We ran DFT (r2SCAN) on a Ga substitutional on Sn (GaSn) in a sheet of HfSnMoS₆ (1 of 4 replaced) (remark: doubtful) and found that its max. atomic spin moment ms is 1.711 Bohr magnetons.